At the r²SCAN+rVV10 level, the reaction Si-N + H2O → Si-OH + H-N of one molecule with one Si-N bond in amorphous hydrogenated silicon carbonitride (a-SiCN:H) containing 21 at.% hydrogen (Si$_{46}$N$_{32}$C$_{26}$H$_{28}$ model) (one representative bond, length 1.81 Å, reacting Si center with 3 N and 1 C neighbors, departing N with 3 Si at 113° and 121° relative to the bond) (remark: barely checked against measurements; the glass is a bond-switching model; other bonds change too; this glass's gap and easiest reactions may be those of defects; probably about 0.2 eV too low, to judge by coupled cluster on molecules; the highest of 2 saddles) shows a transition-state energy (relative to the free gas and the empty glass) of 1.54 eV and an activation barrier (from the molecule's lowest state beside the bond) of 1.92 eV.
According to r²SCAN+rVV10, SiH4 adsorbed on bare β-Si3N4(0001) (coverage 0.67 per nm², reacted: split into SiH3 (on N and Si) and H (on Si), 1 Si-H bond opened) (remark: not checked against measurements; the surface is metastable, as it has a lower form; other products may be lower) has a reactive adsorption energy from the gas (negative if exothermic) of -3.94 eV.
According to r²SCAN + T-matrix, a vacancy on Si's site in zinc-blende GeSi (F-43m) (ordered model, charge +2) (remark: not checked against measurements; the change in the bonds probably reaches beyond the atoms calculated; the real, disordered material conducts heat much less well; a lower structure may have been missed; this charge state may not be the stable one; rough, as an atom is too loosely held to be harmonic; sensitive to a small gap between the defect's levels) has a resonant phonon-scattering frequency of 1.4 THz.
According to r²SCAN+rVV10, Ni-doped polar orthorhombic ZrO$_2$ (Pca2₁) with Ni on 6.25% of cation sites and charge-compensating vacancies on 3.12% of O sites (0 GPa, Zr$_{30}$Ni$_2$O$_{62}$ quasirandom supercell, single configuration) has a mean Born effective charge of Ni of 2.19 e, a mean Born effective charge of Zr of 5.33 e and a mean Born effective charge of O of -2.65 e.
At the RPBE//r²SCAN+rVV10 level, the removal of one surface atom as HfF4(g) on originally adsorbate-free amorphous HfO$_2$ following an uptake of 5.0 HF per nm² (1.20 nm² surface cell) (remark: not checked against measurements; a rebuilt layer, which a real surface needn't reach; an upper bound; one patch of a glass that a learned potential made) shows a removal energy (at the easiest site found, with any ligands taken from the surface) of 2.81 eV.
According to ωB97X-D3(BJ), gaseous Al(OAc)⁺ (doublet, cation of: (acetato)aluminium) has a zero-point energy of 1.417 eV, a lowest harmonic wavenumber of 32 cm-1 and a highest harmonic wavenumber of 3212 cm-1.
At the PBEsol level, HfO$_2$ in the polar orthorhombic Pca2_1 structure with Sc replacing 6.25% of the cations and O vacancies on 1.56% (compensating) and 1.56% (uncompensated) of the O sites (0 GPa, Hf$_{30}$Sc$_2$O$_{62}$ quasirandom supercell, single configuration, single domain, 1-axis on the long axis, 3-axis on the polarization vector as defined from cubic fluorite) (remark: not checked against measurements) shows an elastic constant C11 of 374 GPa, an elastic constant C22 of 378 GPa, an elastic constant C33 of 376 GPa, an elastic constant C23 of 128 GPa, an elastic constant C13 of 118 GPa and an elastic constant C12 of 149 GPa.
At the ωB97M(2)//PBE0-D3(BJ) level, the gas-phase reaction Ti(C5Me5)H3 → Ti(C5Me5)H2 + H (remark: not checked against measurements; a structure keeps a stray imaginary mode) shows a bond dissociation enthalpy at 298 K of 248.7 kJ/mol.
According to r²SCAN + Landauer transport, the 77° ($\bar{7}$ 1 5)/(0 1 $\bar{2}$) asymmetric grain boundary in C54-TiSi$_2$ (axes labelled so that a < b < c) (remark: this method missed its lab check on pure metals' clean boundaries; a form of nearly equal energy has another resistance) has a specific resistance of 2.36 fΩ m², a mean electron reflection probability (incident from the (-7 1 5) grain) of 61.5 %, a mean electron reflection probability (incident from the (0 1 -2) grain) of 57.3 % and a Landauer conductance per area of 0.2514 ×10¹⁵ S/m².
According to r²SCAN + Boltzmann transport with a constant mean free path, LuSi (lutetium silicide) (Cmcm) (structure optimized with r2SCAN, axes chosen so that b > a > c) (remark: this method missed its lab check; so anisotropic that a polycrystal's value can lie far from the mean) has an apparent carrier density from the size of the mean Hall coefficient at 295 K of 10.4 ×10²² cm⁻³ and a Hall mobility at 295 K per nm of mean free path of 0.374 cm²/(V s).
According to r²SCAN+rVV10, monoclinic (P21/c) Hf$_{0.5}$Zr$_{0.5}$O$_2$ with Gd on 6.25% and Ga on 6.25% of cation sites and compensating vacancies on 3.12% of O sites (0 GPa, Hf$_{14}$Zr$_{14}$Gd$_2$Ga$_2$O$_{62}$ quasirandom supercell, single configuration) (remark: not checked against measurements) has a shortest edge of the pseudocubic cell of 5.132 Å, a middle edge of the pseudocubic cell of 5.178 Å and a longest edge of the pseudocubic cell of 5.298 Å.
According to r2SCAN, the V_Al–H complex in TiAl$_3$ intermetallic (I4/mmm) (energetically preferred site on the aluminum sublattice, hydrogen adjacent to 2 Ti and 2 Al) (remark: rough, from a coarse k-mesh) has a relaxation volume of -3.4 Å³.
According to LAK on r²SCAN geometries, a Ga atom (bonded to 4 O; 3.64 Å from the defect) at interstitial H (charge +1; as a hydroxyl; nearest metals In at 2.7 Å, Ga at 2.9 Å, In at 2.9 Å, Ga at 3.2 Å and Ga at 3.3 Å) in amorphous In-Ga-Zn oxide (In:Ga:Zn = 1:2:1) (remark: such values missed their lab check; a learned potential made the glass; includes a lasting rearrangement of the glass) has a quadrupole coupling C_Q of ⁷¹Ga of -20.5 MHz.
At the LDA level, (Li, Ga)-codoped w-ZnO with Li on 25% and Ga on 25% of cation sites (0 GPa, Zn$_{24}$Li$_{12}$Ga$_{12}$O$_{48}$ quasirandom supercell, single configuration) (remark: not checked against measurements) shows a lattice constant a of 3.151 Å and a lattice constant c of 5.055 Å.
According to LAK on r²SCAN geometries, an O atom (bonded to 2 In and 1 Ga at 1.82 to 2.18 Å) in amorphous In-Ga-Zn oxide (In:Ga:Zn = 5:1:3) (defect-free, quenched sample 3) (remark: such values missed their lab check; a learned potential made the glass) has a quadrupole coupling C_Q of ¹⁷O of 5.06 MHz.
At the optB88-vdW on rev-vdW-DF2 geometries level, an ordered monolayer of the thiol C10H5F17S (R-SH → RS* + ½ H2, R = 1H,1H,2H,2H-perfluorodecyl) on bare Au(111) (remark: this kind of calculation missed its lab check; without the metal adatoms that real thiolates bind; without the herringbone reconstruction) shows a packing density with the lowest energy per molecule (out of 2.29, 2.75 and 3.43) of 2.29 molecules/nm².
At the PBEsol level, oxygen impurity at the (10$\bar{1}$2)[1$\bar{2}$10] symmetric tilt boundary in hexagonal close-packed ruthenium (areal solute density 1/0.69 nm⁻²) (remark: only its sign in r2SCAN was checked against measurements) shows a Rice-Wang change in the work of separation per solute atom (negative if embrittling) (solute at its most stable site on either fracture surface) of -3.35 eV.
According to r²SCAN with semicore states, a Zn atom (bonded to 4 O at 1.94 to 1.99 Å) in amorphous InGaZnO4 (defect-free, quenched sample 5) (remark: such values missed their lab check; a learned potential made the glass) has a quadrupole coupling C_Q of ⁶⁷Zn of 25.0 MHz.
According to rev-vdW-DF2, P_Rh in RhSi(011) (structure type MnP, Si termination, depth 3.3 Å) (axis convention b < a < c) (remark: a whole plane shifted sideways, so it may depend on the slab's size) has a height of P above the clean surface's top atoms of -3.12 Å, a displacement of P from the lattice site of 0.46 Å, a distance from P to the nearest Si of 2.37 Å, a distance from P to the nearest Rh of 2.44 Å, a Bader charge of P of -0.47 e and a largest displacement of a host atom of 0.53 Å.
According to ωB97M-V//ωB97X-D3(BJ), the gas-phase dissociation Si2H5(NiPr2) → SiH3SiH2N(CH(CH3)2)CHCH3 + CH3 (parent molecule: (diisopropylamino)disilane) (remark: not checked against measurements) has a bond dissociation energy at 0 K of 3.40 eV.
According to HSE06, an O vacancy with added H near the interface of amorphous Al2O3 on amorphous InGaZn4O7 (6.4 Å into the amorphous InGaZn4O7 from interface 1) (remark: one site in one model; the passivant doesn't stay bonded at the defect; includes a wider rearrangement of the stack; not checked against measurements) has a binding energy (positive if bound) relative to a free H atom (charge +1 before and after) of 3.75 eV and a binding energy (positive if bound) relative to a free H atom (Fermi level at the CBM of amorphous InGaZn4O7) of 3.07 eV.
At the LAK + Landauer transport level, molybdenum at the Σ5 [001](310) symmetrical tilt grain boundary in fcc rhodium (substitutional (Rh replaced), solute loading 4.38 atoms per nm²) (remark: the same calculation in r2SCAN missed its lab check on pure metals' clean boundaries; may not be converged) shows a specific resistance added to the clean boundary's of 0.131 fΩ m², a specific resistance of 0.633 fΩ m², a mean electron reflection probability of 60.1 % and a Landauer conductance per area of 0.9499 ×10¹⁵ S/m².
At the DD-r²SCAN level, Rh incorporated on the Zr sublattice (RhZr) in baddeleyite (ZrO$_2$) (total magnetization (μB): 0 for q = -1, 1 for q = -2) (remark: one charge is never the lowest (negative U); such barriers missed their lab check, and real ones can be far lower) shows a classical capture barrier from the configuration-coordinate curves (electron capture at charge -1) of 0.08 eV and a Marcus capture barrier (electron capture at charge -1) of 0.02 eV.
At the r²SCAN+rVV10 level, zincblende AlN with 25% Lu cation substitution (0 GPa, Al$_{36}$Lu$_{12}$N$_{48}$ quasirandom supercell, single configuration) (remark: not checked against measurements) shows an energy relative to the wurtzite phase of 105.6 meV per formula unit.